DFT-r2SCAN run on Ba2ReH7 in Cm, -0.8% biaxial strain in the (001) plane finished: lowest optical phonon at the zone centre (negative if imaginary) = 62.48 cm⁻¹, mean electronic relative permittivity = 4.184, long-wavelength refractive index (mean over directions) = 2.045
DFT-r2SCAN run on CaCdCu4O6 in Pmm2, +3% biaxial strain in the (100) plane, other dimensions held finished: lowest optical phonon at the zone centre (negative if imaginary) = 72.35 cm⁻¹
DFT-PBEsol run on LiTiTe2 in P-3m1, on the lattice of LiScTe2 finished: lowest optical phonon at the zone centre (negative if imaginary) = 96.75 cm⁻¹
DFT-PBEsol run on Mg2Nb2Ti in I4/mmm finished: lowest optical phonon at the zone centre (negative if imaginary) = 65.88 cm⁻¹
DFT-PBEsol run on CuAuSn in I4/mmm finished: lowest optical phonon at the zone centre (negative if imaginary) = 40.50 cm⁻¹
PET-OMAD-S (machine-learned potential) run on Na2CaHfTe4 in P2/m, -1.6% biaxial strain in the (001) plane finished: lowest optical phonon at the zone centre (negative if imaginary) = 45.16 cm⁻¹
EAM (force field) run on Ta3Pd2 in I4/mmm, +2% biaxial strain in the (001) plane, other dimensions held finished: lowest optical phonon at the zone centre (negative if imaginary) = 81.67 cm⁻¹
EAM (force field) run on L10 titanium aluminide, -1% uniaxial strain along [001] finished: lowest optical phonon at the zone centre (negative if imaginary) = 279.6 cm⁻¹
rVV10 run on TiMnTe4 in P-3m1 finished: lowest optical phonon at the zone centre (negative if imaginary) = 24.73 cm⁻¹
DFT-PBEsol run on gallium(III) oxide in C2/m finished: lowest optical phonon at the zone centre (negative if imaginary) = 48.55 cm⁻¹
DFT (LDA) run on AsVO4 in I41/amd finished: lowest optical phonon at the zone centre (negative if imaginary) = -222.8 cm⁻¹
SevenNet-l3i5 (machine-learned potential) run on Nb2V3Fe in R-3m, -1.5% biaxial strain in the (0001) plane finished: lowest optical phonon at the zone centre (negative if imaginary) = 108.9 cm⁻¹
DFT-PBEsol run on Co3Si in P63/mmc, +2.4% uniaxial strain along [0001] finished: lowest optical phonon at the zone centre (negative if imaginary) = 62.22 cm⁻¹
DFT-r2SCAN run on Na2NbO3F in I4mm finished: lowest optical phonon at the zone centre (negative if imaginary) = -37.66 cm⁻¹, mean electronic relative permittivity = 3.424, long-wavelength refractive index (mean over directions) = 1.851, birefringence (extraordinary less ordinary index) = -0.327
MACE-MPA-0 (machine-learned potential) run on B19 MoIr in Pmma, -1% biaxial strain in the (001) plane finished: lowest optical phonon at the zone centre (negative if imaginary) = 106.3 cm⁻¹
rVV10 run on SnSc2Se4 in R-3m finished: lowest optical phonon at the zone centre (negative if imaginary) = 46.15 cm⁻¹
DFT-HSE06 run on CaAuAl in P4/nmm finished: lowest optical phonon at the zone centre (negative if imaginary) = 64.39 cm⁻¹
PET-OMAD-S (machine-learned potential) run on rubidium hydrogen selenide in P21/m finished: lowest optical phonon at the zone centre (negative if imaginary) = 17.50 cm⁻¹
r2SCAN+D3(BJ) run on TaSnSSe3 in P3m1 finished: lowest optical phonon at the zone centre (negative if imaginary) = -35.43 cm⁻¹
PET-MAD-S 1.6 (machine-learned potential) run on ZrIrPdAl in F-43m finished: lowest optical phonon at the zone centre (negative if imaginary) = 61.83 cm⁻¹
DFT-PBEsol run on Ag2AlAsS4 in P1, +2.4% biaxial strain in the (001) plane finished: lowest optical phonon at the zone centre (negative if imaginary) = 33.90 cm⁻¹
PET-OMAD-S (machine-learned potential) run on SnPbGe2 in Pmc21 finished: lowest optical phonon at the zone centre (negative if imaginary) = 18.20 cm⁻¹
DFT-r2SCAN run on YRhSi in P4/nmm finished: lowest optical phonon at the zone centre (negative if imaginary) = 130.9 cm⁻¹
PET-OMat-S (machine-learned potential) run on MnHfF6 in R-3 finished: lowest optical phonon at the zone centre (negative if imaginary) = -29.25 cm⁻¹
DFT-PBEsol run on ordered Mg0.6Zn0.4O in Immm, at 6 GPa finished: lowest optical phonon at the zone centre (negative if imaginary) = 135.3 cm⁻¹, mean lattice thermal conductivity at 300 K = 16.31 W/(m K), mean lattice thermal conductivity at 300 K with a single isotope of each element = 16.69 W/(m K)
SevenNet-l3i5 (machine-learned potential) run on K5InO2S in P4/mmm finished: lowest optical phonon at the zone centre (negative if imaginary) = -131.0 cm⁻¹
PET-OMat-S (machine-learned potential) run on ErMnIr4 in F-43m (remark: not the ground state) finished: lowest optical phonon at the zone centre (negative if imaginary) = -33.76 cm⁻¹
DFT-r2SCAN run on Hf3Al2B4 in R32, -1.6% uniaxial strain along [1-100] finished: lowest optical phonon at the zone centre (negative if imaginary) = 115.2 cm⁻¹
SevenNet-l3i5+D3(BJ) (machine-learned potential) run on HgIn4As4Se in R3m finished: lowest optical phonon at the zone centre (negative if imaginary) = 22.04 cm⁻¹
DFT-PBEsol run on YRu2GeSi in I4mm finished: lowest optical phonon at the zone centre (negative if imaginary) = 129.3 cm⁻¹, resistivity from phonons at 300 K (in the basal plane) = 23.62 μΩ cm, resistivity from phonons at 300 K (along c) = 12.49 μΩ cm, electron-phonon coupling constant λ = 0.308, electrons' mean free path at 300 K = 7.469 nm
DFT (LDA) run on wurtzite zinc sulphide finished: lowest optical phonon at the zone centre (negative if imaginary) = 71.86 cm⁻¹
DFT-r2SCAN run on Ba3HfZrTiO9 in P3m1, -1% biaxial strain in the (0001) plane finished: lowest optical phonon at the zone centre (negative if imaginary) = 89.54 cm⁻¹